DFT results

[transition-state theory on r2SCAN+rVV10] Cu(111) (clean surface), reaction Hf(OtBu)4 → Hf(OtBu)3* + OtBu* (Hf(OtBu)4 = tetrakis(tert-butoxo)hafnium) at a full inhibitor layer of butanethiol (bound by BuSH → C4H9S* + ½ H2; 6.1 per nm²), less one molecule per cell,, 1.48 nm² surface unit cell, gas-phase pressure of 10 Pa (remark: not checked against measurements; a surface atom is drawn up, over an unknown barrier; from a constrained structure, not a true saddle; with estimated vibrations): log10 of the attempt frequency for reaction from the adsorbed state in s⁻¹ at 250 °C = 12.7, log k (base 10, k in s⁻¹) for the surface reaction from the adsorbed state at 250 °C = -33.0